First-principles data

Task: estimate the DFT-r2SCAN result for the Ti<sub>4</sub>P<sub>3</sub>/silicon(100) interface.
Answer: interfacial energy 1.25 J m-2

Q: What does DFT-r2SCAN give for the yttrium antimonide/InAlAs<sub>2</sub>(110) interface?
A: The interfacial energy is -0.36 J m-2.

Q: What does DFT-r2SCAN give for the C<sub>49</sub>-TiSi<sub>2</sub>/silicon(100) interface, with Sb segregated at the interface?
A: The interfacial energy is 1.61 J m-2.

Task: estimate the DFT-r2SCAN result for RuZn3 on O-terminated diamond(001).
Answer: interfacial energy -2.10 J m-2

Q: What does DFT-r2SCAN give for the dinickel boride/diamond(100) interface?
A: The interfacial energy is 3.60 J m-2.

Task: estimate the DFT-r2SCAN result for NiSi on Si(001), with segregated Te.
Answer: interfacial energy 1.44 J m-2

Q: What does DFT-r2SCAN give for the trichromium silicide/silicon(110) interface, with Ba segregated at the interface?
A: The interfacial energy is 1.61 J m-2.

Q: What does DFT-r2SCAN give for the cadmium/gallium nitride (000-1) interface?
A: The interfacial energy is 0.98 J m-2.

Task: estimate the DFT-r2SCAN result for RhBi2 on BAs(001).
Answer: interfacial energy 0.42 J m-2

Task: estimate the DFT-r2SCAN result for the tantalum monoboride/β-Ga<sub>2</sub>O<sub>3</sub>(010) interface.
Answer: interfacial energy 1.45 J m-2

Task: estimate the DFT-r2SCAN result for the Ir<sub>2</sub>Si/c-BN(110) interface.
Answer: interfacial energy 3.05 J m-2

Task: estimate the DFT-r2SCAN result for Er3Si5 on Ge(111).
Answer: interfacial energy -0.10 J m-2

Q: What does DFT-r2SCAN give for the rhenium diboride/SiGe(100) interface?
A: The interfacial energy is 2.52 J m-2.

Task: estimate the DFT-r2SCAN result for C49-TiSi2 on 4H-SiC(0001).
Answer: interfacial energy 1.66 J m-2

Task: estimate the DFT-r2SCAN result for the hafnium/germanium(111) interface.
Answer: interfacial energy -0.97 J m-2

Q: What does DFT-r2SCAN give for the Pt<sub>3</sub>Si/AlGaN<sub>2</sub>(10-10) interface?
A: The interfacial energy is 1.16 J m-2.

Task: estimate the DFT-r2SCAN result for Y3Si5 on Si(001), with segregated Hf.
Answer: interfacial energy 0.72 J m-2

Task: estimate the DFT-r2SCAN result for the C<sub>49</sub>-TiSi<sub>2</sub>/AlGaN<sub>2</sub>(0001) interface.
Answer: interfacial energy 0.66 J m-2

Q: What does DFT-r2SCAN give for the Ta<sub>3</sub>Au/SiGe(110) interface?
A: The interfacial energy is 0.79 J m-2.

Q: What does DFT-r2SCAN give for ReO3 on 4H-SiC(000-1)?
A: The interfacial energy is -5.21 J m-2.

Task: estimate the DFT-r2SCAN result for the platinum monogermanide/Ga<sub>2</sub>AsP(110) interface.
Answer: interfacial energy 0.62 J m-2

Task: estimate the DFT-r2SCAN result for the magnesium/boron phosphide (001) interface.
Answer: interfacial energy 0.48 J m-2

Task: estimate the DFT-r2SCAN result for the Hf<sub>2</sub>Pd/N-terminated diamond(110) interface.
Answer: interfacial energy 3.64 J m-2

Q: What does DFT-r2SCAN give for the Ir<sub>2</sub>Si/germanium(110) interface?
A: The interfacial energy is 1.25 J m-2.

Task: estimate the DFT-r2SCAN result for the Lu<sub>5</sub>Si<sub>3</sub>/silicon(100) interface, with Al segregated at the interface.
Answer: interfacial energy 0.77 J m-2

Task: estimate the DFT-r2SCAN result for the Ag<sub>3</sub>Sn/gallium arsenide (110) interface.
Answer: interfacial energy 0.84 J m-2

Task: estimate the DFT-r2SCAN result for CaSi on AlGaAs2(110).
Answer: interfacial energy -0.83 J m-2

Q: What does DFT-r2SCAN give for Cr3Ge on β-Ga2O3(100)?
A: The interfacial energy is 2.14 J m-2.

Q: What does DFT-r2SCAN give for the diyttrium carbide/zinc sulfide (001) interface?
A: The interfacial energy is -1.41 J m-2.

Q: What does DFT-r2SCAN give for the ruthenium/InGaP<sub>2</sub>(110) interface?
A: The interfacial energy is 0.86 J m-2.

Q: What does DFT-r2SCAN give for the TaRh<sub>3</sub>/β-Ga<sub>2</sub>O<sub>3</sub>(100) interface?
A: The interfacial energy is 2.06 J m-2.

Task: estimate the DFT-r2SCAN result for the yttrium monotelluride/Ga<sub>2</sub>AsSb(001) interface.
Answer: interfacial energy -0.27 J m-2